{"formula": "Pb2SnTiO6", "sg": "No. 225", "case": "-0.75% biaxial strain in the (001) plane", "xc": "r2SCAN+SOC", "electron effective mass m* [m₀]": 0.30}
{"formula": "ZrWO5", "sg": "No. 107", "xc": "revPBE", "remark": "doubtful", "electron effective mass m* [m₀]": 0.43}
{"formula": "GaAlPSb", "sg": "No. 25", "xc": "DFT-PBE", "remark": "doubtful: the gap is so narrow that the bands may be inverted", "electron effective mass m* [m₀]": 0.15}
{"formula": "LuScIn2N4", "sg": "Cm", "xc": "DFT-PBE", "electron effective mass m* [m₀]": 0.14}
{"formula": "LaYTaNbO8", "sg": "P2", "case": "+0.75% biaxial strain in the (001) plane", "xc": "DFT-PBE", "electron effective mass m* [m₀]": 2.26}
{"formula": "KScZr2O6", "sg": "Amm2", "xc": "DFT (r2SCAN)", "electron effective mass m* [m₀]": 1.63}
{"formula": "InGaN2", "sg": "No. 8", "case": "-1.5% uniaxial strain along [001]", "xc": "DFT-PBEsol", "electron effective mass m* [m₀]": 0.08}
{"formula": "In3GaTe2Se2", "sg": "P3m1", "case": "-1% uniaxial strain along [1-100]", "xc": "PBE+D3(BJ)", "electron effective mass m* [m₀]": 0.06}